formula & case & functional & remark & result \\
\hline
amorphous oxide of Ga and Zn in the atomic ratio 1:5 & Zn atom (bonded to 4 O at 1.90 to 2.12 Å), melt-quench model no. 5, without defects & HSE06 on r2SCAN geometries & such values missed their lab check; a learned potential made the glass & C_Q (e²qQ/h) of ⁶⁷Zn 24.5 MHz \\
amorphous oxide of Ga and Zn in the atomic ratio 1:1 & Zn atom (bonded to 5 O; 3.32 Å from the defect) at interstitial H (charge -1; as a hydroxyl; nearest metals Zn at 2.5 Å, Zn at 2.6 Å, Zn at 3.0 Å, Ga at 3.0 Å and Zn at 3.2 Å) & DFT-r2SCAN & such values missed their lab check; a learned potential made the glass; metals trap two of the electrons & C_Q (e²qQ/h) of ⁶⁷Zn 11.7 MHz; EFG tensor asymmetry 0.63 \\
amorphous Ga-Zn oxide (Ga:Zn = 2:1) & Zn atom (bonded to 4 O; 2.69 Å from the defect) at an O vacancy holding two H (charge +2; as one H on metal and a hydroxyl; the missing O was bonded to 2 Ga and 2 Zn; nearest metals Ga at 1.9 Å, Zn at 1.9 Å, Ga at 2.4 Å, Zn at 2.5 Å and Zn at 3.3 Å) & DFT-r2SCAN & such values missed their lab check; a learned potential made the glass & C_Q (e²qQ/h) of ⁶⁷Zn 14.2 MHz; EFG tensor asymmetry 0.49 \\
amorphous oxide of In and Zn in the atomic ratio 1:2 & Zn atom (bonded to 5 O at 1.93 to 2.22 Å), melt-quench model no. 3, without defects & DFT-r2SCAN & such values missed their lab check; a learned potential made the glass & C_Q (e²qQ/h) of ⁶⁷Zn -30.3 MHz; EFG tensor asymmetry 0.43 \\